Computed values

bcc Pb was studied in WC (remark: doubtful: it includes the strain energy of another functional's geometry), where its energy relative to the fcc structure equals 34.10 meV/atom.
Within BLYP, Sr in Im-3m (remark: doubtful: the pseudopotential, basis or grid may have caused an error) is found to have an energy relative to the fcc structure of -49.58 meV/atom.